Q: What does DFT-HSE06 give for Cd substituting for Zn in ZnO (F-43m) (1 in 16) (remark: doubtful: it includes the strain energy of another functional's geometry)?
A: The substitutional energy is 1.23 eV.

Task: estimate the DFT-PBEsol result for In₂Ga₃AsSb₄ (R3m) (remark: without LO-TO splitting).
Answer: highest phonon wavenumber at q = 0 (without LO–TO splitting) 240 1/cm

Task: estimate the DFT (LDA) result for a (010)-oriented Sr₂GaSbP surface (P2₁/m) (8.8 Å thin film).
Answer: computed E_g 0.70 eV

Task: estimate the DFT-PBEsol result for ScBi₃O₆ (scandium bismuth oxide) (P2₁/c).
Answer: volume 14.4 Å^3/atom